formula & system & functional & remark & result \\
\hline
clean TiN(100) & inhibitor layer of acetone (bound by acetone → C3H5O* + ½ H2), 1.78 nm² periodic slab model & RPBE//r2SCAN+rVV10 & r2SCAN+rVV10 missed its lab check on layers' densities and losses & reaction energy per added molecule (from 0 to 0.6 per nm²) -0.14 eV \\
amorphous HfO2 with 6.7 OH per nm² & inhibitor layer of benzoic acid (bound by PhCOOH + OH* → C7H5O2* + H2O), 1.19 nm² cell & HSE06-D3(BJ)//r2SCAN+rVV10 & r2SCAN+rVV10 missed its lab check on layers' densities and losses; one patch of a glass that a learned potential made & reaction energy per added molecule (from 0 to 0.8 per nm²) -0.78 eV \\